Simulation summary

We ran PBEsol on a Ga dopant on an In site in zincblende InAs (F-43m) (substituted fraction x = 1/16) and found that its theoretical energy gap between occupied and unoccupied states is 0.000 eV. We ran LAK on SrSi2 (P4332) and found that its theoretical energy gap between occupied and unoccupied states is 0.171 eV. When a neutral As vacancy in Al2AsSb (P-4m2) (32-atom cell) is calculated with PBE, the theoretical energy gap between occupied and unoccupied states is 0.000 eV. We ran HSEsol on a neutral N vacancy (next to 4 In) in In3GaN3As (P3m1) (32-atom cell) (remark: doubtful: the moment doesn't fit the electron count, so bands are partly filled on this k-mesh) and found that its theoretical energy gap between occupied and unoccupied states is 0.000 eV, its total spin moment per cell is 0.511 Bohr magnetons and its max. atomic spin moment m_s is 0.088 Bohr magnetons. We ran LDA on a Si dopant on a Sb site (site 3 of 4) in a sheet of SnGeSb4Se8 (dopant: Si, 25%) and found that its theoretical energy gap between occupied and unoccupied states is 0.000 eV. When a C dopant on a N site (next to 6 Sc) in Sc5AlN6 (C2/m) (substituted fraction x = 1/12) is calculated with PBE+D2, the theoretical energy gap between occupied and unoccupied states is 0.000 eV. When a neutral As vacancy (next to 3 Ga and 1 In) in InGaPAs (P3m1) (32-atom host supercell) is calculated with SCAN, the theoretical energy gap between occupied and unoccupied states is 0.000 eV. We ran HSE03 on corundum-type Tl2O3 and found that its theoretical energy gap between occupied and unoccupied states is 0.000 eV. We ran WC on a Bi dopant on a Te site in ordered GeTe0.25Se0.75 (R3m) (substituted fraction x = 1/4) and found that its theoretical energy gap between occupied and unoccupied states is 0.000 eV. We ran PW91 on an Al dopant on a Zn site in Cu2ZnGeTe4 (I-42m) (substituted fraction x = 1/4) and found that its theoretical energy gap between occupied and unoccupied states is 0.000 eV. We ran GFN1-xTB (tight binding) on a neutral Si antisite on the Ge site (site 1 of 4) in ordered Si0.5Ge0.5 (Pm) (32-atom host supercell) and found that its theoretical energy gap between occupied and unoccupied states is 0.166 eV. When neutral Li at an interstitial site in CoGa2O4 (Fd-3m) (28-atom host supercell) is calculated with PBE, the theoretical energy gap between occupied and unoccupied states is 0.000 eV. We ran HSE06 on a vanadium dopant on a Cd site in ordered Mg0.5Cd0.5Te (R3m) (14.3% V doping, in-plane biaxial strain of +0.75%, (0001) orientation (pseudocubic {111})) and found that its theoretical energy gap between occupied and unoccupied states is 1.545 eV, its total spin moment per cell is 3 Bohr magnetons and its max. atomic spin moment m_s is 2.599 Bohr magnetons. We ran rSCAN on a Sb dopant on a Si site (4-fold site) in HfSi2N4 (Imma) (dopant: Sb, 25%) and found that its theoretical energy gap between occupied and unoccupied states is 0.000 eV. When a neutral Sb vacancy (next to 3 Al and 1 Ga) in GaAl2Sb3 (P3m1) (24-atom host supercell) is calculated with SCAN (remark: doubtful: the moment doesn't fit the electron count, so bands are partly filled on this k-mesh), the theoretical energy gap between occupied and unoccupied states is 0.000 eV. We ran GFN1-xTB (tight binding) on In substituting for W (site 1 of 3) in W3MoSe7Te (Cm) (1 in 6) (remark: doubtful: it relaxed to a cell whose proportions differ from the given one's by over 8%) and found that its theoretical energy gap between occupied and unoccupied states is 0.000 eV.